RPBE on rescaled PBEsol geometries predicts that the Au impurity on the (100) surface of Cu (No. 225) (unreconstructed vicinal (9 -1 1) surface, steps along [011], terrace width 11.4 Å, one Au per 7.6 Å of step length, relative to Au substituting for a surface-layer Cu atom at the terrace center) (remark: not checked against measurements) has a site energy of the solute embedded in the step edge in place of one copper atom of -0.07 eV, a site energy for substitution of a top-layer Cu atom at the foot of the step of 0.10 eV, an energy of the adatom site at the step, with the extra Cu atom at its bulk chemical potential of 0.09 eV and an E$_{site}$ (solute adatom on the terrace, μ_Cu = E$_{bulk}$ per atom) of 0.34 eV.